DFT results

Mg5(HAsO4)2(AsO4)2·10H2O (space group P-1) / hybrid DFT (HSE06) / calculated band gap 6.18 eV